## GaScY<sub>6</sub>N<sub>8</sub> (space group C2/m, monoclinic)
PBEsol results
theoretical density: 5.914 g/cm³
avg. NN distance r<sub>NN</sub>: 2.336 angstrom
a: 21.86 angstrom
b lattice parameter: 3.348 angstrom
c lattice constant: 5.865 angstrom
lattice parameter β (conventional cell): 95.95 °

## Sn<sub>3</sub>Ge (space group P3m1, trigonal)
PBE results
theoretical density: 5.376 g/cm³
avg. NN distance r<sub>NN</sub>: 2.740 angstrom
a: 4.526 angstrom
c lattice constant: 7.466 angstrom
average distance from the Ge site to its 4 nearest neighbors: 2.733 angstrom

## Cr2CN (space group P4/mmm)
PBE results
remark: not the ground state
theoretical density: 6.232 g/cm³
avg. NN distance r<sub>NN</sub>: 2.048 angstrom
a: 2.897 angstrom
c lattice constant: 4.129 angstrom
average distance from the Cr site to its 6 nearest neighbors: 2.054 angstrom

## InCsBrF<sub>2</sub> (space group Imm2, orthorhombic)
PBE results
theoretical density: 4.294 g/cm³
avg. NN distance r<sub>NN</sub>: 2.498 angstrom
a: 7.978 angstrom
b lattice parameter: 9.468 angstrom
c lattice constant: 7.487 angstrom
average distance from the In site to its 4 nearest neighbors: 2.471 angstrom

## Al<sub>4</sub>SeS<sub>3</sub> (space group Pm, monoclinic)
PBEsol results
theoretical density: 2.505 g/cm³
avg. NN distance r<sub>NN</sub>: 2.319 angstrom
a: 5.486 angstrom
b lattice parameter: 3.649 angstrom
c lattice constant: 9.375 angstrom
lattice parameter β (conventional cell): 90.71 °

## Ru<sub>3</sub>CoSi<sub>8</sub> (space group Pm-3m, cubic)
PBEsol results
theoretical density: 5.702 g/cm³
avg. NN distance r<sub>NN</sub>: 2.321 angstrom
a: 5.549 angstrom
average distance from the Ru site to its 8 nearest neighbors: 2.447 angstrom

## Ga3AlPSb3 (space group P3m1)
PBE results
theoretical density: 4.729 g/cm³
avg. NN distance r<sub>NN</sub>: 2.575 angstrom
a: 4.268 angstrom
c lattice constant: 14.08 angstrom
average distance from the P site to its 4 nearest neighbors: 2.518 angstrom

## WReS3Se (space group P3m1)
PBE+D3(BJ) results
theoretical density: 8.533 g/cm³
avg. NN distance r<sub>NN</sub>: 2.422 angstrom
a: 3.139 angstrom
c lattice constant: 12.43 angstrom
average distance from the Re site to its 6 nearest neighbors: 2.475 angstrom

## Hg<sub>2</sub>TeS (space group P4/mmm, tetragonal)
r2SCAN results
theoretical density: 9.326 g/cm³
avg. NN distance r<sub>NN</sub>: 2.915 angstrom
a: 4.123 angstrom
c lattice constant: 5.874 angstrom
average distance from the Hg site to its 6 nearest neighbors: 2.923 angstrom

## LaGe<sub>3</sub> (space group Pm-3m, cubic)
PBEsol results
theoretical density: 7.062 g/cm³
avg. NN distance r<sub>NN</sub>: 3.095 angstrom
a: 4.378 angstrom
average distance from the Ge site to its 12 nearest neighbors: 3.095 angstrom

## VMoS<sub>3</sub>Te (space group Pmn2<sub>1</sub>, orthorhombic)
PBE+D3(BJ) results
theoretical density: 5.532 g/cm³
avg. NN distance r<sub>NN</sub>: 2.413 angstrom
a: 3.235 angstrom
b lattice parameter: 5.583 angstrom
c lattice constant: 12.32 angstrom
average distance from the Mo site to its 4 nearest neighbors: 2.382 angstrom

## CoPt<sub>3</sub>Ti<sub>4</sub>Si<sub>8</sub> (space group Pm, monoclinic)
PBE results
theoretical density: 7.205 g/cm³
avg. NN distance r<sub>NN</sub>: 2.433 angstrom
a: 5.793 angstrom
b lattice parameter: 3.610 angstrom
c lattice constant: 11.71 angstrom
lattice parameter β (conventional cell): 93.79 °